Simulation summary

Co substituting for Al at the Al₃Sc(111)/N-terminated TiN(111) coincidence interface, one solute atom per 0.87 nm², with TiN strained -3.4% and -3.4% to fit a 1:4 surface-cell match at 0° rotation
functional: r2SCAN
remark: not checked against measurements; an idealized interface, with no sites tried inside the TiN
segregation energy from a substitutional site in bulk Al3Sc (negative if bound) (most stable site): -0.02 eV